Computed values

A C atom (in C8H21N2Sn; bonded to 3 H and C; one of 3 alike) of the adsorbed product of the step O-H* + Sn(tBu)(NMe2)3 → O-Sn(tBu)(NMe2)2* + HNMe2 on (101) surface of α-cristobalite SiO₂ with a single-silanol density of 4.9 nm⁻² (coverage 0.61 per nm²) was studied in r²SCAN+rVV10 (remark: the product may have lower forms), where its min. C-H bond distance equals 1.09 Å, its largest bond length d(C–H) equals 1.10 Å, its C-C bond distance equals 1.53 Å and its vertical offset Δz from the highest non-H atom of the pre-adsorption surface equals 1.7 Å.
Within r²SCAN+rVV10, a C atom (in C6H18N3Zr; bonded to 3 H and N; one of 6 alike) of the adsorbed product of the step O-H* + Zr(NMe2)4 → O-Zr(NMe2)3* + HNMe2 on hydroxylated hexagonal La2O3(0001), with 10.0 OH per nm² (coverage 0.83 per nm²) (remark: one of several forms of this termination; the surface is metastable, as it has a lower form; the product may have lower forms) is found to have a min. C-H bond distance of 1.09 Å, a largest bond length d(C–H) of 1.11 Å, a r(C-N) of 1.45 Å and a vertical offset Δz from the highest non-H atom of the pre-adsorption surface of 2.2 Å.
Within r²SCAN+rVV10, a C atom (in C2H6Ga; bonded to 3 H and Ga, and to Ta of the surface) of the adsorbed product of the step GaMe3 → GaMe2* + Me* on pristine Ta(110) (coverage 0.81 per nm²) (remark: the product may have lower forms) is found to have a min. C-H bond distance of 1.09 Å, a largest bond length d(C–H) of 1.13 Å, a r(C-Ga) of 2.11 Å, an adsorbate–substrate bond distance d(C–Ta) of 2.42 Å and a vertical offset Δz from the highest non-H atom of the pre-adsorption surface of 2.7 Å.
A C atom (in C3H7AlO; bonded to 3 H and C; one of 2 alike) of the adsorbed product of the step O-H* + O-AlMe(OiPr)* → (O)2Al(OiPr)* + CH4 (earlier: AlMe2(OiPr) monomer binds at O-H and loses Me as CH4) on hydroxylated (0001) surface of α-Al₂O₃ with a bridging OH density of 15.3 nm⁻² (coverage 0.73 per nm²) was studied in r²SCAN+rVV10 (remark: the product may have lower forms), where its min. C-H bond distance equals 1.09 Å, its largest bond length d(C–H) equals 1.10 Å and its vertical offset Δz from the highest non-H atom of the pre-adsorption surface equals 3.5 Å.
A C atom (bonded to 3 H and Pt; C-Pt 2.07 Å) of adsorbed Pt(MeCp)Me3 (with a ligand detached from its metal) on clean (101̄0) surface of AlN (coverage 1.08 per nm²) was studied in r²SCAN+rVV10 (remark: partly dissociated, with a bond stretched by over 18%), where its min. C-H bond distance equals 1.09 Å, its largest bond length d(C–H) equals 1.11 Å and its vertical offset Δz from the highest non-H atom of the pre-adsorption surface equals 2.1 Å.
Within r²SCAN+rVV10, a C atom (in C6H18N3Sn; bonded to 3 H and N; one of 6 alike) of the adsorbed product of the step Sn(NMe2)4 → Sn(NMe2)3* + NMe2* on bare (100)-oriented germanium surface with asymmetric dimers in a primitive (2×2) pattern (coverage 0.78 per nm²) (remark: the product may have lower forms) is found to have a min. C-H bond distance of 1.09 Å, a largest bond length d(C–H) of 1.10 Å, a r(C-N) of 1.48 Å and a vertical offset Δz from the highest non-H atom of the pre-adsorption surface of 2.4 Å.
A C atom (bonded to 3 H and N; one of 10 alike) of intact adsorbed Ta(NMe2)5 on clean c-TaN(100) with a distorted structure (coverage 0.65 per nm²) was studied in r²SCAN+rVV10 (remark: the thin slab distorts; the surface is metastable, as it has a lower form; partly dissociated, with a bond stretched by over 18%), where its min. C-H bond distance equals 1.09 Å, its largest bond length d(C–H) equals 1.10 Å, its r(C-N) equals 1.47 Å and its vertical offset Δz from the highest non-H atom of the pre-adsorption surface equals 2.1 Å.
A C atom (bonded to 3 H and Pt; one of 2 alike) of intact adsorbed Pt(MeCp)Me3 on clean (110) surface of RuAl (coverage 1.00 per nm²) was studied in r²SCAN+rVV10 (remark: partly dissociated, with a bond stretched by over 18%; at best metastable, as a reacted form is lower), where its min. C-H bond distance equals 1.09 Å, its largest bond length d(C–H) equals 1.10 Å, its r(C-Pt) equals 2.09 Å and its vertical offset Δz from the highest non-H atom of the pre-adsorption surface equals 3.2 Å.
A C atom (bonded to 3 H and Si; one of 2 alike) of intact adsorbed SiMe2(NMe2)2 on pristine Pt(111) (coverage 0.94 per nm²) was studied in r²SCAN+rVV10, where its min. C-H bond distance equals 1.09 Å, its largest bond length d(C–H) equals 1.10 Å, its r(C-Si) equals 1.85 Å and its vertical offset Δz from the highest non-H atom of the pre-adsorption surface equals 3.3 Å.
A C atom (bonded to 3 H and C) of intact adsorbed RuCpEt(CO)2 on clean (100) surface of TiN (coverage 0.86 per nm²) was studied in r²SCAN+rVV10, where its min. C-H bond distance equals 1.09 Å, its largest bond length d(C–H) equals 1.10 Å, its C-C bond distance equals 1.52 Å and its vertical offset Δz from the highest non-H atom of the pre-adsorption surface equals 3.4 Å.
Within r²SCAN+rVV10, a C atom (in C2H6N; bonded to 3 H and N; one of 2 alike) of the adsorbed product of the step SiMe3(NMe2) → SiMe3* + NMe2* on clean (110) surface of InAs (coverage 0.64 per nm²) (remark: the product may have lower forms) is found to have a min. C-H bond distance of 1.09 Å, a largest bond length d(C–H) of 1.10 Å, a r(C-N) of 1.45 Å and a vertical offset Δz from the highest non-H atom of the pre-adsorption surface of 2.5 Å.
Within r²SCAN+rVV10, a C atom (in C4H9S; bonded to 2 H, C and S) of reacted BuSH (split into C4H9S (on Si) and H (on Si)) on NiSi(010) (clean surface, Pnma indexing, b = shortest axis) (coverage 0.89 per nm²) (remark: the thin slab distorts; the surface is metastable, as it has a lower form; other products may be lower) is found to have a min. C-H bond distance of 1.09 Å, a largest bond length d(C–H) of 1.10 Å, a C-C bond distance of 1.52 Å, a r(C-S) of 1.84 Å and a vertical offset Δz from the highest non-H atom of the pre-adsorption surface of 2.7 Å.
A C atom (bonded to 3 H and C; one of 3 alike) of intact adsorbed tBuNH2 on pristine Cu(111) (coverage 1.14 per nm²) was studied in r²SCAN+rVV10, where its min. C-H bond distance equals 1.09 Å, its largest bond length d(C–H) equals 1.10 Å, its C-C bond distance equals 1.52 Å and its vertical offset Δz from the highest non-H atom of the pre-adsorption surface equals 3.2 Å.
Within r²SCAN+rVV10, a C atom (in a molecule with no bond to the surface; bonded to 3 H and N; one of 10 alike) of intact adsorbed Ta(NMe2)5 on Si(100)-(2×1) with two H atoms per dimer, one at each end (coverage 0.85 per nm²) is found to have a min. C-H bond distance of 1.09 Å, a largest bond length d(C–H) of 1.10 Å, a r(C-N) of 1.45 Å and a vertical offset Δz from the highest non-H atom of the pre-adsorption surface of 4.2 Å.
Within r²SCAN+rVV10, a C atom (bonded to 3 H and N; one of 6 alike) of intact adsorbed HfCp(NMe2)3 on bare InP(110) (coverage 0.68 per nm²) is found to have a min. C-H bond distance of 1.09 Å, a largest bond length d(C–H) of 1.10 Å, a r(C-N) of 1.45 Å and a vertical offset Δz from the highest non-H atom of the pre-adsorption surface of 5.7 Å.
Within r²SCAN+rVV10, a C atom (in C10H24N3W; bonded to 3 H and N; one of 2 alike) of the adsorbed product of the step O-H* + W(NtBu)2(NMe2)2 → O-W(NtBu)2(NMe2)* + HNMe2 on monoclinic HfO₂(1̄11) hydroxylated to 2.3 bridged and 2.3 terminal OH groups/nm² (coverage 0.76 per nm²) (remark: the product may have lower forms) is found to have a min. C-H bond distance of 1.09 Å, a largest bond length d(C–H) of 1.10 Å, a r(C-N) of 1.49 Å and a vertical offset Δz from the highest non-H atom of the pre-adsorption surface of 1.2 Å.
A C atom (bonded to 2 H, N and C; C-N 1.50 Å, C-C 1.52 Å) of intact adsorbed Hf(NEtMe)4 on clean (0001) surface of β-Si₃N₄ (coverage 0.67 per nm²) was studied in r²SCAN+rVV10 (remark: the surface is metastable, as it has a lower form; partly dissociated, with a bond stretched by over 18%), where its min. C-H bond distance equals 1.08 Å, its largest bond length d(C–H) equals 1.09 Å and its vertical offset Δz from the highest non-H atom of the pre-adsorption surface equals 1.8 Å.